First-principles data

When ordered Mg2Sn0.5Si0.5O4 (C2/m) is calculated with DFT-PBEsol, the average first-shell bond length around the Mg site is 2.040 Å.
We ran DFT (LDA) on CdMg5Te6 (C2) and found that its average first-shell bond length around the Mg site is 2.910 Å.